Computed values

GaN(10-10) terminated by one OH per top Ga and one H per top N, loaded with 8.1 HCl/nm², 0.99 nm² cell by r2SCAN+rVV10 (remark: a rebuilt layer, which a real surface needn't reach) -> mean net atomic charge (Bader) of added Cl with 1 Ga neighbours -0.61 e, average Cl–Ga bond length of added Cl bonded to 1 Ga 2.171 angstrom